compound, symmetry, system, method, remark, result
CH3OH on CH2CHCHCH2-precovered Ru(0001) (2.0 CH2CHCHCH2/nm²), -, simulation cell of 1.02 nm² in the surface plane, optB88-vdW//rev-vdW-DF2, the same calculation in rev-vdW-DF2 missed its lab check on clean surfaces, adsorption energy E_ads (negative = bound) -0.62 eV
a-InGaZnO (In:Ga:Zn = 1:3:2), -, "O atom (neighbours Ga at 1.88 Å (which has 4 O), Ga at 2.00 Å (4 O), Zn at 2.12 Å (5 O), In at 2.29 Å (5 O)), melt-quench model no. 6, without defects, 1 eV smearing, energy calibration from the experimental ZnO peak position", r²SCAN with half a core hole, not checked against measurements; a learned potential made the glass, X-ray absorption cross-section σ at O K-edge peak 1 of 2 1.34 Mb; maximum cross-section σ_max of O K-edge absorption peak 2 of 2 1.13 Mb
ordered Ga0.5Al0.5Sb, P-4m2, "Ta-for-Al substitution (Ta_Al), ordered alloy, chemical potentials referenced to the elemental phases", rev-vdW-DF2 with HSE06 band edges, not checked against measurements, energy of defect formation with the Fermi level at the gap centre 3.17 eV; equilibrium charge state for a mid-gap Fermi level 0.00 e
extra Rh atom in borosilicate glass with four B to 15 Si, -, EF at midgap, PBEsol on r²SCAN geometries, not checked against measurements; the glass is a bond-switching model, q of the most stable charge state 0.00 e
rock-salt MgO, -, "Hg-for-Mg substitution (Hg_Mg), charge +2, spin 1, about Oh symmetry, nucleus: Mg with 6 O at 2.03 to 2.13 Å, 4.29 Å from the atom with the most spin, mean of 6 alike", DFT-HSE06, the isotropic part lacks core polarization, isotropic hyperfine constant a(²⁵Mg) -0.06 MHz; ²⁵Mg axial hyperfine parameter b (A∥ = a + 2b) -0.27 MHz
B4 ZnO, -, "complex of an Ag-for-Zn substitution and an Al-for-Zn substitution (Ag_Zn–Al_Zn), charge 0, atom: Ag with 4 O at 2.24 to 2.37 Å, part of the defect", DFT-r2SCAN, -, ground-state Bader charge of Ag 0.55 e
reaction Ir(CH2CHCH2)3(g) → Ir(s) + 3 CH2CCH2(g) + 3/2 H2(g), -, -, ωB97M-V with measured sublimation enthalpies, this method missed its lab check, 298 K reaction enthalpy 3.21 eV
adsorbed Co monomer on ML 1T-ZrS2, -, -, HSE06+D3(BJ)//r²SCAN+rVV10, the same calculation in r2SCAN+rVV10 missed its lab check on metal adatoms, energy change on adsorbing an isolated atom on the surface (negative if bound) -2.934 eV
a-InGaZnO (In:Ga:Zn = 2:3:1), -, "Ga atom (bonded to 4 O; to 5 O without the defect; 3.00 Å from the defect) at interstitial H (charge -1; as H on metal; nearest metals Ga at 1.7 Å, In at 1.9 Å, Ga at 2.8 Å, Ga at 3.0 Å and Ga at 3.0 Å)", DFT-r2SCAN, such values missed their lab check; a learned potential made the glass; usually not the lowest form at this charge, ⁷¹Ga NMR quadrupolar coupling parameter C_Q 31.4 MHz; electric field gradient asymmetry parameter 0.36
pristine Si(001)(2×1), -, "reaction GeH3SiH3(g) → GeH2SiH3* + H* (dissociative adsorption) at neighbouring atoms of two dimers in one row (bare Si and bare Si), periodic cell with a 2.36 nm² cross section", rev-vdW-DF2//r²SCAN+rVV10, r2SCAN+rVV10 missed its lab check on barriers, Ea (from the adsorbed state) 0.26 eV; relative energy of the TS (separated reactants = 0) -0.45 eV; reverse activation energy 1.70 eV; overall energy barrier (largest rise from any state to a subsequent one) 0.26 eV
aqueous hydrolysis of the Si-O bond of SiF3-OPO(OH)2 (a cluster model of phosphosilicate glass) assisted by H3PO4, -, "3 extra explicit H2O, [etchant] = 1 M, associative pathway", PBE0-D3(BJ)/SMD//B3LYP-D4, this method missed its lab check, maximum Gibbs energy rise from the reactants or any on- or off-path minimum to a later transition state at 25 °C 30.8 kJ/mol; log10 of the Eyring rate constant per bond (s⁻¹) at 25 °C and 1 M etchant 7.4
amorphous In-Ga-Zn oxide (In:Ga:Zn = 2:1:1), -, "O atom (bonded to 2 Ga and 1 Zn; to 1 In, 2 Ga and 1 Zn without the defect; 2.65 Å from the defect) at interstitial H (charge -1; as a hydroxyl; nearest metals Ga at 2.4 Å, In at 2.5 Å, Ga at 2.7 Å, Zn at 2.7 Å and In at 2.7 Å)", DFT-r2SCAN, "not checked against measurements; a learned potential made the glass; metals trap two of the electrons, and in HSE06 such forms are almost never as stable as charge +1; includes a lasting rearrangement of the glass; without the cell's charged background, about 0.2 eV higher per unit of positive charge; with the core hole its sign may differ", initial-state oxygen 1s core-electron binding energy minus its mean value in the film without defects 0.18 eV; initial-state O 1s core-level shift (CLS) from the same atom's binding energy in the pristine structure 0.12 eV
gaseous CF3CHFCHF2, -, "name: 1,1,1,2,3,3-hexafluoropropane", binary-encounter-Bethe (BEB) theory on G0W0 levels//ωB97X-D3(BJ), not checked against measurements, total electron impact ionisation cross-section at 15 eV 0.0881 Å²; total electron impact ionisation cross-section at 20 eV 1.29 Å²; total electron impact ionisation cross-section at 30 eV 4.90 Å²; total electron impact ionisation cross-section at 50 eV 9.18 Å²; total electron impact ionisation cross-section at 70 eV 11.1 Å²; total electron impact ionisation cross-section at 100 eV 12.0 Å²
otherwise pristine mixed-dimer GaP(001)(2×4), -, "reaction PH3(g) + Cl* → PH2* + HCl(g) (exchange with a surface group; the molecule's H atom bonds to the surface group's Cl atom, and the rest of the molecule stays on the surface) at a surface Ga atom, with H bound to one P next to the site, in a cell of 2.36 nm²", r²SCAN+rVV10, "its k-points omit Γ, so the gap may be too wide", computed energy gap of the unreacted thin slab including surface states 1.47 eV; computed E_LUMO − E_HOMO of the thin slab in the TS configuration (surface states counted) 1.43 eV; computed thin-slab band gap including surface states after the reaction and removal of any gaseous product 1.40 eV
clean Cu(100) surface, -, "W atom (in Cl4W; bonded to 4 Cl, and to 3 Cu of the surface) of the adsorbed product of the step WCl5 → WCl4* + Cl*, at a coverage of 0.99/nm²", RPBE ΔSCF on r²SCAN+rVV10 geometries, "its lab check passed, but had no case like this; may be in another magnetic state; its calibration, in a metal, may not carry over; the product may have lower forms; less sure for a transition metal in a compound", "W 4f7/2 binding energy (referenced to the Fermi level, calibrated to one measured line) 31.56 eV"
H_i point defect near the interface of a-La2O3 on a-SiO2, -, "d = 1.8 Å from interface 2 into a-La2O3, bonding: 1 O (q = +1), 3 La (q = -1)", DFT-r2SCAN, one site in one model; shallow levels aren't counted; includes a wider rearrangement of the stack, stable charge state q at EF = EV (amorphous La2O3) 1 e; stable defect charge for the Fermi level at the bottom of the conduction band of amorphous La2O3 -1 e
ZrSiO4, I41/amd, interstitial Pt atom (Pt_i), DD-RSH-CAM, -, dNN(Pt–Si) at q = -3 2.22 Å
α-GaN, -, "complex of a Cd-for-Ga substitution and a Mg-for-Ga substitution (Cd_Ga–Mg_Ga), most stable geometry for each charge state", DFT-r2SCAN, the pair may not be bound; not checked against measurements, "ε(-/2-) − Ev 0.78 eV; d(ET − EV)/dp, -1/-2 level 4 meV/GPa; rate of change with pressure of EC − ET for the (-1/-2) level 31 meV/GPa"
a-In-Ga-O (cation ratio In:Ga = 2:1), -, "In atom (bonded to 5 O and 1 H; to 6 O without the defect; 2.12 Å from the defect) at an O vacancy holding one H (charge +1; as H on metal; the missing O was bonded to 4 In; nearest metals In at 2.0 Å, In at 2.2 Å, In at 2.3 Å, In at 2.6 Å and In at 3.6 Å)", HSE06 on r²SCAN geometries, "such values missed their lab check, which had only other elements; a learned potential made the glass; the sign means little, as η is near 1", quadrupole coupling constant C_Q of ¹¹⁵In -221 MHz
Ru-Al compound RuAl, Pm-3m, "I at a vacancy trap on the Ru sublattice, 7 Ru and 7 Al around I, with one Al hop giving V_Al + Al_Ru", DFT-r2SCAN, -, net Bader charge of iodine -0.05 e; QTAIM atomic basin volume of I 17.0 Å^3
anatase TiO2, I41/amd, "Cu on Ti's site, net spin 4 μB at charge +1 and 3 μB at charge 0", DFT-r2SCAN, the same atoms are lower as another defect; the host itself traps this carrier about as well; this method missed its lab check, ε(+/0) − Ev 0.13 eV; Ec − ε(+/0) 2.39 eV
TS of the ligand exchange TiBr4(g) + TiCl4(g) → TiBr3Cl(g) + TiBrCl3(g), -, elementary reaction 2 of 2 in the spin-singlet route, ωB97X-D3(BJ), -, Ti–Br separation for the bond created by the reaction 2.36 Å; Mayer bond order of the Ti–Br bond formed in the reaction 1.01
interstitial Ga near the interface of amorphous Al2O3 on amorphous InGa3Zn2O8, -, "1.3 Å into the amorphous InGa3Zn2O8 from interface 1, bonded to 4 O at charge +3, bonded to 1 Ga + 3 O at charge +1", HISS, one site in one model; a metastable level in HSE06; includes a wider rearrangement of the stack; the defect moves or rebonds away from this site; not converged with the cell's size; an unsure charge correction; the same calculation in HSE06 missed its lab check, Fermi level above the amorphous InGa3Zn2O8 VBM at which charge states +2 and +1 have equal formation energy 2.83 eV
a-In-Ga-O (cation ratio In:Ga = 1:5), -, "Ga atom (bonded to 5 O at 1.84 to 2.07 Å), pristine structure from quench run 6", DFT-r2SCAN, such values missed their lab check; a learned potential made the glass, ⁷¹Ga NMR quadrupolar coupling parameter C_Q -14.4 MHz; electric field gradient asymmetry parameter 0.68